Computed values

CaZn3Al (I4mm) (on the lattice of SrZn3Al) was studied in optPBE-vdW, where its electronic density of states near the Fermi level (within about 0.2 eV) equals 0.467 states/eV per atom.